DFT results

* Al(CH3CH(CH2)CH3)F2 adsorbed at the Al/Rh-terminated (110) face of RhAl: rev-vdW-DF2 shortest bond from adsorbate Al to surface Rh 2.46 Å, shortest bond from adsorbate Al to surface Al 2.86 Å, shortest bond from adsorbate F to surface Al 1.91 Å, Al-C bond length within the adsorbate 1.96 Å, longest C-C bond length within the adsorbate 1.54 Å, longest Al-F bond length within the adsorbate 1.84 Å